r2SCAN+rVV10 run on inverse perovskite Tm₃InN finished: ρ = 10.28 g/cm³, energy above the convex hull of competing phases = -90 meV atom⁻¹, DOS at E_F = 0.36 per eV per atom
HSE06 hybrid DFT run on Cs₂Ce₂Te₅ (No. 64) finished: computed smallest direct band-gap energy E_g,dir = 0.77 eV